Formula, Space group, Case, Theory, Result
Ta2Mo2C3, C2/m, "(201) surface, ending in Mo over C", DFT-r2SCAN, tensile surface stress τ averaged over in-plane directions 2.8 N/m
Bi2TeS2, R3m, "interstitial H, in the growth that favours it most", r²SCAN+rVV10 with HSE06 band edges, E_form (EF at midgap) 0.73 eV
tetragonal BeCdGe2P4, "I-4, #82", "(100)-oriented surface, top layer a half-occupied layer of P, then P, from the bulk band edges", DFT-HSE06, IP 5.53 eV
Ba3Al(BO3)3, R-3, "interstitial H, in the growth that favours it most", r²SCAN with HSE06 band edges, E_form (EF at midgap) 1.81 eV